Calculated properties

Co3Ga2IrMn2 (space group P-4m2, tetragonal), neutral Co antisite on the Mn site (Co_{Mn}), 32-atom cell, from the pure elements by PBEsol -> energy of formation 0.70 eV
Ba2Pd4Sb3Sn (space group P-4m2, tetragonal), neutral Ba vacancy (V_{Ba}), 30-atom cell, from the pure elements by HSE06 (remark: doubtful: it includes the strain energy of another functional's geometry) -> energy of formation 4.00 eV
Cd4Mg2Se3Te3 (space group Cm, monoclinic), neutral Cd vacancy (V_{Cd}) (site 1 of 4), 36-atom cell, from the pure elements by PBEsol -> energy of formation 2.81 eV
lithium gallate (space group I-42d, tetragonal), neutral O vacancy (V_{O}), 32-atom cell, from the pure elements by HSE06 (remark: doubtful: it includes the strain energy of another functional's geometry) -> energy of formation 4.38 eV
Ca2CrO6Ta (space group C2/m, monoclinic), neutral Cr vacancy (V_{Cr}), 40-atom cell, from the pure elements by SOGGA11 (remark: not the ground state; doubtful: it includes the strain energy of another functional's geometry) -> energy of formation 5.26 eV
CoIrTa4 (space group P4/mcc, tetragonal), neutral Co vacancy (V_{Co}), 24-atom cell, from the pure elements by N12 (remark: doubtful: it includes the strain energy of another functional's geometry) -> energy of formation 2.98 eV
Co3MoRh3Ta (space group P-6m2, hexagonal), neutral Co vacancy (V_{Co}), 24-atom cell, from the pure elements by r2SCAN -> energy of formation 1.70 eV
Al3Ga4N5P2 (space group Cm, monoclinic), neutral Ga vacancy (V_{Ga}) (site 2 of 4), 28-atom cell, from the pure elements by r²SCAN+D4 (remark: doubtful: it includes the strain energy of another functional's geometry) -> energy of formation 6.13 eV
GaN5Sc2Y2 (space group R3m, rhombohedral), neutral interstitial N (N_{i}), 30-atom cell, from the pure elements by r²SCAN+D3(BJ) -> energy of formation 2.31 eV
Ga8S2Se5Te (space group Pm, monoclinic), neutral interstitial Te (Te_{i}), 32-atom cell, from the pure elements by rVV10 -> energy of formation 2.04 eV
RbTbTe3Zn (space group Cmcm, orthorhombic), neutral Zn vacancy (V_{Zn}), 36-atom cell, from the pure elements by BEEF-vdW (remark: not the ground state; doubtful: it includes the strain energy of another functional's geometry) -> energy of formation 2.19 eV
Cd8SSeTe6 (space group Cm, monoclinic), neutral Cd vacancy (V_{Cd}) (site 2 of 8), 32-atom cell, from the pure elements by LDA (remark: doubtful: it includes the strain energy of another functional's geometry) -> energy of formation 2.85 eV
CaCs4F5 (space group I4/m, tetragonal), neutral Cs vacancy (V_{Cs}), 30-atom cell, from the pure elements by PBEsol -> energy of formation 0.27 eV
AsBa2GePd6 (space group R-3m, rhombohedral), neutral B in an interstitial position (B_{i}), 30-atom cell, from the pure elements by r2SCAN -> energy of formation 1.39 eV
FePt6V2 (space group P-62m, hexagonal), neutral Fe antisite on the vanadium site (Fe_{V}), 27-atom cell, from the pure elements by PBEsol (remark: not the ground state) -> energy of formation 0.88 eV
AgCu7 (space group Cmmm), neutral C interstitial, 32-atom cell, Cu-rich by HSE06 (remark: doubtful: it includes the strain energy of another functional's geometry) -> energy of formation 2.96 eV
V2HfTa2C5 (space group R3m), neutral Hf vacancy, 40-atom cell, from the pure elements by r²SCAN+SOC -> energy of formation 5.90 eV
HfN6Nb2Ta3 (space group P3m1, trigonal), neutral Nb vacancy (V_{Nb}) (site 1 of 2), 48-atom cell, from the pure elements by r²SCAN+SOC (remark: doubtful: it includes the strain energy of another functional's geometry) -> energy of formation 2.31 eV
C2N4Nb3Ti3 (space group Pm, monoclinic), neutral N vacancy (V_{N}) (next to 5 Nb and 1 Ti), 24-atom cell, from the pure elements by BEEF-vdW (remark: doubtful: it includes the strain energy of another functional's geometry) -> energy of formation 1.53 eV
Al2Cu3Ti (space group P63/mmc, hexagonal), neutral Al antisite on the Cu site (Al_{Cu}) (11-fold site), 48-atom cell, from the pure elements by BEEF-vdW (remark: doubtful: it includes the strain energy of another functional's geometry) -> energy of formation 0.35 eV
Al2In5N2P5 (space group Imm2, orthorhombic), neutral In antisite on the Al site (In_{Al}) (next to 4 P), 28-atom cell, from the pure elements by HSE06 (remark: doubtful: it includes the strain energy of another functional's geometry) -> energy of formation 0.95 eV
Hf5Cu3 (space group P4/mmm), neutral Hf vacancy (site 3 of 3), 32-atom cell, Hf-rich by PET-OMat-S (machine-learned potential) -> energy of formation 3.14 eV
LaRh2GaGe (space group I4mm), neutral Ge-on-Rh antisite, 25-atom cell, from the pure elements by HSE06 (remark: doubtful: it includes the strain energy of another functional's geometry) -> energy of formation 2.26 eV
Au4InSi (space group P-1, triclinic), neutral Au vacancy (V_{Au}) (site 4 of 4), 36-atom cell, from the pure elements by r2SCAN (remark: doubtful: it includes the strain energy of another functional's geometry) -> energy of formation 0.31 eV
In3Ga3As2Sb4 (space group Cm), neutral As vacancy (next to 3 Ga and 1 In), 36-atom cell, from the pure elements by SevenNet-0 (machine-learned potential) -> energy of formation 1.45 eV
alpha-B2CaH8 (space group Fddd, orthorhombic), neutral interstitial Ca (Ca_{i}), 44-atom cell, from the pure elements by PBEsol -> energy of formation 0.85 eV
V5Al2C3 (space group R-3m), neutral C interstitial, 40-atom cell, from the pure elements by LDA (remark: doubtful: it includes the strain energy of another functional's geometry) -> energy of formation 1.75 eV
AuCu2 (space group P63/mmc, hexagonal), neutral Cu vacancy (V_{Cu}) (6-fold site), 36-atom cell, Cu-rich by PBEsol -> energy of formation 0.47 eV
Ba3SrMg8 (space group P3m1), neutral Sr-on-Ba antisite (next to 3 Ba, 12 Mg and 1 Sr), 36-atom cell, from the pure elements by SCAN (remark: doubtful: it includes the strain energy of another functional's geometry) -> energy of formation 0.01 eV
Co2Ge5Ni2Si3 (space group Cm, monoclinic), neutral Ge vacancy (V_{Ge}) (next to 2 Co, 2 Ge, 2 Ni and 5 Si), 36-atom cell, from the pure elements by r2SCAN -> energy of formation 1.13 eV
full-Heusler AlMn2Ti, neutral Ti antisite on the Al site (Ti_{Al}), 32-atom cell, from the pure elements by r2SCAN (remark: doubtful) -> energy of formation 0.84 eV
SeTe7TiZr3 (space group P3m1, trigonal), neutral Ti antisite on the Te site (Ti_{Te}) (site 6 of 7), 36-atom cell, from the pure elements by r²SCAN+D3(BJ)-ATM -> energy of formation 3.76 eV